DFT results

BEEF-vdW predicts that a neutral Sb vacancy (site 1 of 7) in InAl6Sb7 in R3m (42-atom cell) (remark: doubtful) has a total spin magnetic moment of the cell of 0.333 μ_B and a max. atomic spin moment ms of 0.025 μ_B.

PET-OMat-S+D3(BJ) (machine-learned potential) predicts that L12 Pd₃Sn (311) in Pm3̄m (3.6 Å film) has a γ_surf of 2.0 J m-2.

r²SCAN gives the point defect Ti(Zr) (9-fold site) in intermetallic Zr₃Ga₅ in Cmcm (1 in 12) a density of states N(E) averaged over approximately EF ± 0.4 eV of 0.359 states/eV per atom.

HSE06 predicts that the point defect Ta(Ti) in hafnium niobium titanium carbide Hf₂Nb₂TiC₅ in R3m (1 in 4) (remark: doubtful: it includes the strain energy of another functional's geometry) has a ΔE_sub of 0.2 eV.

r²SCAN gives intermetallic CsNa₂Bi in Pmmn a formation energy of -0.5 eV/atom.

v2-sregTM predicts that intermetallic Sr₂Ir (110) in Fm3̄m (10.1 Å film) has a density of states N(E) averaged over approximately EF ± 0.2 eV of 1.001 states/eV per atom.

WC gives Au substituting for Mo in MgMoN2 in P63/mmc (1 in 8) (remark: doubtful: it includes the strain energy of another functional's geometry) a ΔE_sub of 9.2 eV.

r2SCAN+SOC predicts that the (11-20) surface of HfTaNb in P3m1 (4.7 Å film) (remark: doubtful: it includes the strain energy of another functional's geometry) has a γ_surf of 2.2 J m-2.